Calculated properties

- HCOO adsorbed on the (0001) surface of ruthenium precovered with 1.3 cod per nm², 1.59 nm² cell, cod: 1,5-cyclooctadiene: rev-vdW-DF2 (remark: this method missed its lab check on clean surfaces) E_form (ref. H2O(g), CH4(g), H2(g)) 0.65 eV